Within PET-OMat-S (machine-learned potential), Ru$_{4}$Cu$_{3}$Al$_{3}$ [Cm, monoclinic] is found to have a formation energy from the elements of -0.15 eV/atom.
monoclinic TaHfS2Se2 [C2/m] was studied in RPA@r2SCAN, where its formation energy from the elements equals -1.30 eV/atom.
TaCu$_{3}$Al$_{2}$ [P6$_{3}$/mmc, hexagonal] was studied in AM05 (remark: doubtful: it includes the strain energy of another functional's geometry), where its formation energy from the elements equals -0.17 eV/atom.
Within LAK, Al$_{3}$B$_{3}$N$_{4}$P$_{2}$ [P3m1, trigonal] (remark: doubtful: it includes the strain energy of another functional's geometry) is found to have a formation energy from the elements of -0.58 eV/atom.
La6CoSn2 [P-62m] was studied in LDA (remark: doubtful: it includes the strain energy of another functional's geometry), where its formation energy from the elements equals -0.39 eV/atom.
InYSe$_{2}$ [Cccm, orthorhombic] was studied in GGA-PBEsol, where its formation energy from the elements equals -1.10 eV/atom.
Al2Cu [I41/amd] was studied in MACE-MPA-0 (machine-learned potential), where its formation energy from the elements equals -0.11 eV/atom. As measured, Al2Cu (θ, I4/mcm) has a formation enthalpy of -40.2 kJ/mol.
Nb$_{3}$MnFe$_{2}$ [P4/mmm, tetragonal] was studied in GGA-PBEsol, where its formation energy from the elements equals -0.10 eV/atom.